Compound	Space group	Case	Theory	Remark	Result
the gas-phase oxidative addition RuH2(PF3)3 + NH3 → RuH3(NH2)(PF3)3	-	-	ωB97X-D3(BJ)	-	Hirshfeld charge on the Ru in the first reactant 0.06 e; N-H distance (reacting bond in the second reactant) 1.01 Å; N-H Mayer bond order (reacting bond in the second reactant) 1.00; Hirshfeld charge on the N in the second reactant -0.33 e
theta-Al2O3	C2/m	(Ga_Al + N_O) complex, in its lowest form at each charge	DFT-r2SCAN	not checked against measurements	relaxation volume (charge -1, Fermi level at the valence band top) 6.0 Å³; relaxation volume (charge -1, Fermi level at the conduction band bottom) -1.2 Å³; slope of the formation energy with tensile biaxial strain in the (001) plane (charge -1, Fermi level at the valence band top) -123 meV/%; slope of the formation energy with tensile strain under uniaxial stress along [100] (charge -1, Fermi level at the valence band top) -41 meV/%